r2SCAN predicts that F15InZr3 [R-3c] has a F 2p orbital occupancy per atom of 5.6 and a mean energy of the filled fluorine 2p states measured from the valence band edge of -1.69 eV. r2SCAN gives Co3IrP4Y2 [P-4m2] an Y 4d orbital occupancy per atom of 2.3, an occupied Y 4d band center relative to the Fermi level of -3.52 eV, a Co 3d orbital occupancy per atom of 8.0, an occupied Co 3d band center relative to the Fermi level of -2.20 eV, an Ir 5d orbital occupancy per atom of 7.9 and an occupied Ir 5d band center relative to the Fermi level of -3.81 eV. r2SCAN predicts that Ag3Al7 [P-1] has an enthalpy of formation of 0.01 eV/atom. r2SCAN+U+rVV10 predicts that Br4Na2V [Cmmm] has a me* along c of 1.2 m₀, an electron m* (∥ b) of 1.9 m₀ and an electron mass parallel to the a-axis of 2.0 m₀.